| Compound | Symmetry | Functional | Remark | Pugh's ratio B/G | Longitudinal sound velocity v_L [km/s] | Shear-wave speed c_s [km/s] | Mean sound speed [km/s] | T_D [K] | κ_min [W m⁻¹ K⁻¹] |
|---|---|---|---|---|---|---|---|---|---|
| La8Co4In | C2/m | r2SCAN | metallic, and in good metals electrons carry most of the heat | 2.79 | 2.93 | 1.44 | 1.62 | 159 | 0.35 |